First-principles data

[r2SCAN+rVV10] GaInSe2Te in a single α-In2Se3-type layer with bottom-up stacking Se, Ga, Te, In, Se, the polar form is the one with its fourfold metal below, uniform polarization reversal at fixed lattice, starting with the fourfold metal below and sixfold above, s is the path length over all atoms (remark: not checked against measurements; rough, as the gap is nearly or fully closed; the gap closes away from the polar form, so it's sensitive to the k-mesh): energy relative to the start at s = 4.59 Å = 289.4 meV per 5-atom cell